polar orthorhombic (Pca21) HfO2 with La on 6.25% of the cation sites and compensating vacancies on 1.56% of the O sites, ε = -2% (biaxial), (001) film, Hf30La2O63 SQS supercell, uniform P reversal along the tetragonal-mediated path by r²SCAN+rVV10 (remark: the tetragonal structure is distorted) → transition-state volume per cation 33.00 Å³, computed band gap (at the transition state) 4.61 eV
polar Pca2₁ phase of ZrO2 with 6.25 cat.% Y and H on 3.12% of anion sites, cell relaxed to zero stress, single Zr30Y2O62H2 SQS, all units switched together via the tetragonal structure by r²SCAN+rVV10 → transition-state volume per cation 34.21 Å³, computed band gap (at the transition state) 4.51 eV
zinc-blende-phase Zn0.67Mg0.33O alloyed with Se on 2.08% of the anion sublattice, stress-free, Zn32Mg16O47Se SQS supercell, one configuration by r²SCAN+rVV10 → volume per cation 23.75 Å³
wz-AlN:Ca,Zr with 16.7% Ca and 16.7% Zr as percentages of all cation sites, (0001) film under +2% biaxial strain, one quasirandom Al32Ca8Zr8N48 supercell, lowest of the unconstrained polarization-reversal paths found, 48 f.u. reversed by r²SCAN+rVV10 → transition-state volume per cation 24.75 Å³, axial ratio c/a at the transition state 1.491, computed band gap (at the transition state) 2.27 eV
cubic zinc-blende GaN with 2.08% of the cations substituted by Li and 4.17% by Ti, stress-free, Ga45Ti2LiN48 SQS supercell, one configuration by r²SCAN+rVV10 → volume per cation 22.71 Å³
K:HfO2 in the antipolar Pbca phase, 6.25 cation% K, with compensating V_O on 4.69% of O sites, stress-free, Hf30K2O61 SQS supercell, one configuration by r²SCAN+rVV10 → volume per cation 33.34 Å³
polar orthorhombic (Pca21) Hf0.5Zr0.5O2 with Er on 6.25% of the cation sites and compensating vacancies on 1.56% of the O sites, on a (001) polar-phase template at +2% epitaxial strain, in its own energetically favored orientation, one Hf15Zr15Er2O63 quasirandom configuration by r²SCAN+rVV10 → volume per cation 34.55 Å³, average in-plane stress (positive = tensile, negative = compressive) 5.8 GPa
magnesium-doped wurtzite ZnS (4.17% of cation sites), unstressed, one Zn46Mg2S48 SQS, +P to −P along the lowest unconstrained path located, 48 f.u. switched by r²SCAN+rVV10 → transition-state volume per cation 39.95 Å³, axial ratio c/a at the transition state 1.645, computed band gap (at the transition state) 2.80 eV
cerium-doped ZrO2 in the polar Pca2_1 phase, Ce on 12.5% of cation sites, (001) thin film, in-plane biaxial strain -2%, one Zr28Ce4O64 quasirandom supercell, homogeneous ferroelectric switching along the polar/spacer layer-exchange path by r²SCAN+rVV10 → transition-state volume per cation 33.94 Å³, computed band gap (at the transition state) 2.52 eV
wz-ZnO:Li,In with 25% Li and 25% In as percentages of all cation sites, unstressed, one Zn24Li12In12O48 SQS, +P to −P along the lowest unconstrained path located, 48 f.u. switched by r²SCAN+rVV10 → transition-state volume per cation 23.93 Å³, axial ratio c/a at the transition state 1.368, computed band gap (at the transition state) 0.86 eV
polar Pca2₁ phase of ZrO2 with 6.25 cat.% Sc and Cl on 3.12% of anion sites, at zero stress, one Zr30Sc2O62Cl2 SQS realization, spatially uniform switching, roles of polar and spacer layers exchanged by r²SCAN+rVV10 → transition-state volume per cation 35.21 Å³, computed band gap (at the transition state) 4.43 eV
wz-GaN:Mg,Si with 8.33% Mg and 8.33% Si as percentages of all cation sites, (0001) film, 0% biaxial strain, Ga40Mg4Si4N48 SQS cell, homogeneous polarization switching via the h-BN-like structure by r²SCAN+rVV10 → transition-state volume per cation 21.55 Å³, axial ratio c/a at the transition state 1.563, computed band gap (at the transition state) 2.24 eV